Computed values

r2SCAN+U with HSE06's shift run on amorphous Al71Lu14Mg10La5 oxide (remark: a learned potential made the glass) finished: calculated optical band gap (Tauc) = 5.537 eV, refractive index at 633 nm = 1.733
r2SCAN with HSE06's shift run on melt-quenched amorphous As45Te55 finished: calculated optical band gap (Tauc) = 0.832 eV, refractive index at 1550 nm = 4.003